{"compound": "spinel Sn3N4", "space_group": "Fd-3m", "system": "+3.6% shear strain between [110] and [001]", "method": "DFT (PBE)", "mean nearest-neighbor separation [Å]": 2.143, "minimum first-shell distance around N [Å]": 2.104, "maximum first-shell bond length around nitrogen [Å]": 2.209}
{"compound": "Sn3PbO4", "system": "sheet, +1.6% uniaxial strain in its plane, at right angles to a shortest lattice vector, other dimensions held", "method": "HSE06@PBE", "remark": "doubtful", "ionization potential (IP) [eV]": 6.03}
{"compound": "Pd1 Pt3 Sn4 Ti4", "space_group": "P-43m, #215", "system": "using the Ti4PdPt3Ge4 cell parameters", "method": "DFT-LDA", "m_h* (harmonic average over directions) [mₑ]": 0.753}
{"compound": "Cu2 Li1 Lu1", "space_group": "Fm-3m, #225", "method": "DFT (PBEsol)", "C44 [GPa]": 1.67, "Hill-averaged Poisson ratio": 0.478, "longitudinal sound velocity v_l (polycrystalline) [km/s]": 3.044, "v_t (polycrystal) [km/s]": 0.622, "Debye temperature from elastic constants [K]": 83.83}
{"compound": "K3 Rb1 S4 Se1", "space_group": "R3m, #160", "method": "HSE06+D3(BJ)", "theoretical min. direct gap [eV]": 1.786}
{"compound": "Mg2Zn3O5", "space_group": "Imm2", "system": "-1.5% biaxial strain in the (010) plane", "method": "rigid-ion Morse (force field)", "mean atomic volume [Å³ per atom]": 11.7}
{"compound": "Hf3TaTi2N6", "space_group": "C2/m", "system": "-1.5% biaxial strain in the (001) plane", "method": "revTPSS", "DOS near E_F (about ±0.4 eV) [states/eV per atom]": 0.398}
{"compound": "Hf1 Mo3 S8", "space_group": "P-6m2, #187", "method": "TPSS", "DOS near E_F (about ±0.4 eV) [states/eV per atom]": 0.104}
{"compound": "Br1 Hg1 Mg1 P1", "space_group": "R3m, #160", "method": "DFT (PBEsol)", "mean atomic volume [Å³ per atom]": 28.2}
{"compound": "TaNb3S8", "space_group": "P-6m2", "method": "r²SCAN+D3(BJ)", "formation energy from the elements [eV/atom]": -1.26}
{"compound": "Ge1 Si7", "space_group": "Amm2, #38", "method": "DFT-LDA", "mean atomic volume [Å³ per atom]": 20.0}
{"compound": "S1 Se2 Sn1 Te1 Ti1", "system": "freestanding sheet, biaxially strained in plane by +2%", "method": "DFT (PBE)", "remark": "doubtful: the gap is so narrow that the bands may be crossed or inverted", "theoretical VBM–CBM gap [eV]": 0.08}